Compound	Case	Functional	Remark	Result
(101) face of alpha-cristobalite SiO2 carrying 4.9 hydroxyls per square nanometre as single silanols	N atom (in a molecule with no bond to the surface; bonded to 3 C and Al) of intact adsorbed AlH3(NMe3), coverage 0.61 × 10¹⁴ cm⁻²	PBEsol ΔSCF on r²SCAN+rVV10 geometries	not checked against measurements	core-level N 1s binding-energy shift (relative to N bonded to 3 C and Al in gaseous AlH3(NMe3)) 0.15 eV
hydroxylated (001) face of monoclinic-phase HfO2 bearing 7.6 bridging OH groups per square nanometer	N atom (in C8H25N4Sn; bonded to 2 C and Sn, and to Hf of the surface) of reacted Sn(NMe2)4 (turned into C8H25N4Sn (with H from the slab, on Hf and O)), coverage 0.95 × 10¹⁴ cm⁻²	r²SCAN ΔSCF on r²SCAN+rVV10 geometries	not checked against measurements; other products may be lower	N 1s BE shift vs. N bonded to 2 C and Sn in Sn(NMe2)4(g) -0.10 eV; initial-state contribution to the N 1s core-level shift relative to N bonded to 2 C and Sn in gas-phase Sn(NMe2)4 1.09 eV; ΔBE_FS(N 1s) vs. N bonded to 2 C and Sn in gas-phase Sn(N(CH3)2)4 -1.19 eV
aluminium nitride	Mg–Ti complex (Mg_Al–Ti_Al), charge 0, atom: N with 1 Ti at 1.87 Å, 2 Al at 1.88 Å and 1 Mg at 2.07 Å, 1.9 Å from the defect	PBEsol ΔSCF on r²SCAN geometries	such values missed their lab check	ΔBE(N 1s) vs. defect-free bulk -0.10 eV